{"formula": "Zr4NiCu", "sg": "I422", "xc": "DFT-r2SCAN", "theoretical density [g/cm^3]": 7.235, "nearest-neighbor distance averaged over all atoms [angstrom]": 2.720, "a-axis lattice constant [angstrom]": 6.571, "c-axis lattice parameter [angstrom]": 5.180, "average distance from the Ni site to its 10 nearest neighbors [angstrom]": 2.746}
{"formula": "zinc-blende GaN", "sg": "F-43m", "xc": "DFT-HSE06", "computed E_g (direct) [eV]": 3.052, "lab value": "band gap 3.27 eV (zinc-blende, approximate value)"}